Computed values

Calculations on YPtSb [F-43m] (temperature: 300) with PBEsol yield a phonon thermal conductivity κ$_{ph}$ in the best heat-conducting direction at room temperature (Boltzmann transport, PBEsol functional) of 5.38 W/m·K, a PBEsol-BTE mean phonon thermal conductivity at room temperature neglecting phonon-isotope scattering of 5.40 W/m·K, a PBEsol-BTE ratio of four-phonon to total scattering for heat-transporting modes at room temperature of 6.5 %, a PBEsol BTE phonon MFP at 50% thermal conductivity accumulation at room temperature of 39.9 nm, a PBEsol lattice thermal conductivity κ$_{a}$ at room temperature from the Peierls–Boltzmann equation of 5.38 W/m·K and a PBEsol phonon thermal conductivity in the b direction at room temperature from Boltzmann transport theory of 5.38 W/m·K.

With PBEsol, we obtain for Ba5Al6O14 [Cmc21] (temperature: 300) a phonon thermal conductivity κ$_{ph}$ in the best heat-conducting direction at room temperature (Boltzmann transport, PBEsol functional) of 2.88 W/m·K, a PBEsol-BTE mean phonon thermal conductivity at room temperature neglecting phonon-isotope scattering of 2.51 W/m·K, a PBEsol-BTE ratio of four-phonon to total scattering for heat-transporting modes at room temperature of 8.6 %, a PBEsol BTE phonon MFP at 50% thermal conductivity accumulation at room temperature of 45.4 nm, a PBEsol lattice thermal conductivity κ$_{a}$ at room temperature from the Peierls–Boltzmann equation of 2.53 W/m·K and a PBEsol phonon thermal conductivity in the b direction at room temperature from Boltzmann transport theory of 2.88 W/m·K.